Simulation summary

near-interfacial V_O defect with one N atom added, a-SiO<sub>2</sub> on a-InGaZnO<sub>4</sub>, 2.2 Å into the amorphous InGaZnO4 from interface 1 / HISS (remark: one site in one model; a metastable level in HSE06; the passivant doesn't stay bonded at the defect; the defect moves or rebonds away from this site; a nearby site is lower; a lower state of another sort isn't counted; includes a wider rearrangement of the stack; an unsure charge correction; the same calculation in HSE06 missed its lab check) / transition level above valence band of amorphous InGaZnO4 (+5/+4): 2.33 eV
oxygen interstitial close to the amorphous Al<sub>2</sub>O<sub>3</sub>/amorphous InGaZnO<sub>4</sub> interface, 2.3 Å into the amorphous Al2O3 from interface 1, bonded to 1 Al + 1 In + 1 O at charge +1, bonded to 2 Al + 1 In at charge -2 / hybrid DFT (HSE06) (remark: one site in one model; includes a wider rearrangement of the stack; the defect moves or rebonds away from this site; not converged with the cell's size; its depth differs with its charge; this method missed its lab check) / transition level above valence band of amorphous InGaZnO4 (0/-2): 1.58 eV / transition level below conduction band of amorphous InGaZnO4 (0/-2): 1.04 eV